Simulation summary

DFT-HSE06 predicts that S-site F in La2Cu2O2TeS [P4mm] has a transition level above valence band (+1/-1) of 1.17 eV and a transition level below conduction band (+1/-1) of 1.13 eV.